Calculated properties

We ran BEEF-vdW on rescaled rev-vdW-DF2 geometries on O in-diffusion at Si-terminated TaSi2(10-12) (9.8 at./nm² of adsorbed O (10 per simulation cell), weakest-bound atom migrating from the shallower (≤ 2.15 Å) to the deeper (2.15–4.3 Å) subsurface region, most stable site in each, others as surface spectators) (remark: not checked against measurements; the saddle leads to a state with a displaced host atom) and found that its overall activation barrier Ea (not ZPE-corrected) is 3.99 eV.
When F out-diffusion at the Pd(111) surface (1.7 F/nm², subsurface (2.15–4.3 Å) → surface, most stable sites) is calculated with r²SCAN+rVV10 on rescaled rev-vdW-DF2 geometries (remark: not checked against measurements; a host atom moved far off its site; the saddle leads to a state with a displaced host atom), the overall activation barrier Ea (not ZPE-corrected) is 0.86 eV.